Simulation summary

formula & space group & system & method & remark & formation enthalpy [eV] \\
\hline
rhombohedral Ir$_{3}$Al$_{4}$ & R-3m, #166 & V$_\text{Al}$ (q = 0) center (13-fold site), 28-atom host supercell, Al-rich regime & HSE & doubtful: it includes the strain energy of another functional's geometry & 3.99 \\
monoclinic GaAl$_{4}$B$_{3}$P$_{8}$ & Cm, #8 & V$_\text{Al}$ (q = 0) center (site 3 of 3), 32-site supercell, all Δμ = 0 relative to the elemental phases & r²SCAN & doubtful: the cell, or its vacuum, may be too small for this result & 2.82 \\
monoclinic BeCdHgTe$_{3}$ & Cm, #8 & V$_\text{Be}$ (q = 0) center, 36-site supercell, all Δμ = 0 relative to the elemental phases & r²SCAN & - & 1.88 \\
tetragonal LaMnFeSi$_{2}$ & I-4m2, #119 & V$_\text{Fe}$ (q = 0) center, 25-site supercell, all Δμ = 0 relative to the elemental phases & HSE & doubtful: it includes the strain energy of another functional's geometry & 0.69 \\
tetragonal FeCo$_{4}$Ga$_{3}$ & P4/mmm, #123 & V$_\text{Ga}$ (q = 0) center (8-fold site), 32-site supercell, all Δμ = 0 relative to the elemental phases & PET-OMat-S (machine-learned potential) & - & 2.04 \\
HgZn5Se3Te3 & P3m1 & neutral Se-on-Zn antisite (site 3 of 5), 36-atom cell, from the pure elements & r²SCAN & - & 2.77 \\
tetragonal LaSnSe & P4/nmm, #129 & Se$_\text{Sn}$ (q = 0) center, 24-site supercell, all Δμ = 0 relative to the elemental phases & PET-MAD-S 1.6 (machine-learned potential) & - & -1.31 \\
tetragonal WRhPt$_{14}$ & P4/mmm, #123 & V$_\text{Pt}$ (q = 0) center (site 2 of 5), 32-site supercell, all Δμ = 0 relative to the elemental phases & HSE & doubtful: it includes the strain energy of another functional's geometry & 1.20 \\
hexagonal Sr$_{4}$Zn$_{2}$AlSi$_{5}$ & P-6m2, #187 & V$_\text{Si}$ (q = 0) center (site 2 of 4), 36-site supercell, all Δμ = 0 relative to the elemental phases & HSE & doubtful: it includes the strain energy of another functional's geometry & -0.45 \\
monoclinic NbOCl$_{2}$Br & C2, #5 & V$_\text{Nb}$ (q = 0) center, 30-site supercell, all Δμ = 0 relative to the elemental phases & HSE06+D3(BJ) & doubtful: it includes the strain energy of another functional's geometry & 10.38 \\
monoclinic ordered GeSe$_{0.75}$Te$_{0.25}$ & Pm, #6 & Se$_\text{Te}$ (q = 0) center, 32-site supercell, all Δμ = 0 relative to the elemental phases & SCAN & doubtful: it includes the strain energy of another functional's geometry & -0.49 \\
tetragonal Ir$_{3}$Cu & P4/mmm, #123 & V$_\text{Cu}$ (q = 0) center, 32-atom host supercell, Cu-rich regime & r2SCAN+SOC & - & 1.71 \\
orthorhombic SrCaAl$_{4}$O$_{8}$ & Imm2, #44 & V$_\text{O}$ (q = 0) center (site 2 of 3), 42-site supercell, all Δμ = 0 relative to the elemental phases & HSE & - & 6.07 \\
In4Al4P5Sb3 & Pm & neutral P-on-Sb antisite (next to 1 Al and 3 In), 64-atom cell, from the pure elements & HSE & doubtful: it includes the strain energy of another functional's geometry & -0.58 \\
monoclinic LaY$_{3}$Ni$_{8}$ & Cm, #8 & V$_\text{Ni}$ (q = 0) center (site 1 of 4), 36-site supercell, all Δμ = 0 relative to the elemental phases & r²SCAN & - & 1.52 \\
orthorhombic FeTi$_{2}$O$_{5}$ (ferrous dititanate) & Cmcm, #63 & O$_\text{i}$ (q = 0) center, 48-site supercell, all Δμ = 0 relative to the elemental phases & r2SCAN+rVV10 & - & -0.66 \\